- threefold-coordinated Si with a dangling bond and three Si neighbours near the interface of SiO2 with Si0.75Ge0.25(001) pseudomorphically strained to Si, 0.8 Å into the Si0.75Ge0.25 from interface 2, total charge 0, reaction: Si• + HF → Si-F + H: RPBE (remark: one path at one site in one model; the released atom ends up bonded, not free; not checked against measurements) energy change from the isolated neutral dangling bond and gaseous HF to the initial state 0.38 eV, apparent activation energy relative to the separated neutral dangling bond and gas-phase HF 1.29 eV, reaction energy ΔEr with non-interacting reactants and non-interacting products 0.73 eV
- SiO2/Si(110), Si dangling bond (backed by three Si, a centre of the Pb family) near the interface, 0.7 Å into the Si from interface 2, total charge 0, reaction: Si• + HF → Si-F + H: LC-ωPBE (remark: one path at one site in one model; the released atom ends up bonded, not free; an end point may not be fully relaxed; the path dips below its start; not checked against measurements) energy change from the isolated neutral dangling bond and gaseous HF to the initial state 0.50 eV
- a C dangling bond (backed by three Si) near the interface of SiO2 on the polar faces of 4H-SiC, 0.8 Å into the 4H-SiC from interface 2, the C face, (000-1), of 4H-SiC against SiO2, total charge 0, reaction: C• + HF → C-F + H: r²SCAN (remark: one path at one site in one model; not checked against measurements) energy change from the isolated neutral dangling bond and gaseous HF to the initial state 0.51 eV, apparent activation energy relative to the separated neutral dangling bond and gas-phase HF 3.01 eV, EFS relative to neutral DB + HF(g) 2.10 eV, reaction energy ΔEr with non-interacting reactants and non-interacting products 2.16 eV